Calculated properties

1. Si-terminated hexagonal MoSi2(10-11) with one Mo atom 4.6 Å below the surface replaced by Ta: rev-vdW-DF2 (remark: this method missed its lab check on pure metals) substitutional formation energy E_form (Ta supplied by solid tantalum, Mo removed to solid molybdenum) 0.07 eV